First-principles data

With r2SCAN+rVV10, we obtain for Ga3AlInAsSb4 (Cm) (remark: doubtful: it includes the strain energy of another functional's geometry) an E$_{form}$ of -0.24 eV per atom.